First-principles data

rigid-ion Morse (force field) gives ZnMgO2 (space group P3m1, #156) (biaxially strained by -1.5% in the (0001) plane) an energy difference ΔE with respect to the unstrained lattice of 4.002 meV/atom and an average in-plane normal stress (+ tensile, − compressive) of -3.645 GPa.

PET-OMat-S+D3(BJ) (machine-learned potential) predicts that SnHfSe4 (space group C2/m, #12) (biaxially strained by +1.2% in the (100) plane) has an energy difference ΔE with respect to the unstrained lattice of 2.789 meV/atom and an average in-plane normal stress (+ tensile, − compressive) of 1.465 GPa.

PBEsol gives LaRbS2 (space group R-3m, #166) (biaxially strained by +1.2% in the (10-10) plane) an energy difference ΔE with respect to the unstrained lattice of 1.979 meV/atom and an average in-plane normal stress (+ tensile, − compressive) of 0.874 GPa.

MACE-MPA-0 (machine-learned potential) gives Pd2GeSi (space group Pmc21) (+2% uniaxial strain along [001]) an energy difference ΔE with respect to the unstrained lattice of 2.509 meV/atom and a uniaxial stress σ (positive in tension) of 2.541 GPa.